First-principles data

FeCdF4 (space group C2/c), start: HSE06
functional: spin-polarised G0W0@HSE06 (with PBE+U's spin-orbit coupling added)
fundamental gap from one-shot GW on top of HSE06 including spin–orbit effects: 3.82 eV
conduction-band-edge exchange splitting ΔE_ex (G₀W₀/HSE06 + SOC): 0.21 eV
HSE06+G0W0+SOC energy of the lowest empty d level relative to the conduction band minimum: 2.61 eV